DFT results

aqueous cleavage of the Ge-O bond of GeH(GeH3)2-OH (a cluster model of germanium) by HF with H3O⁺, 3 further explicit waters, etchant at 1 mol/L, its parts already together, associative path by ωB97M-V/C-PCM//B3LYP-D4 (remark: this method missed its lab check) → ΔG of the reactant complex vs. separated reactants (25 °C) 25.3 kJ mol⁻¹, ΔGIM relative to the sum of the isolated reactants (adduct intermediate, T = 25 °C) 11.6 kJ mol⁻¹, free energy of the product complex with respect to the isolated reactants at 25 °C 11.5 kJ mol⁻¹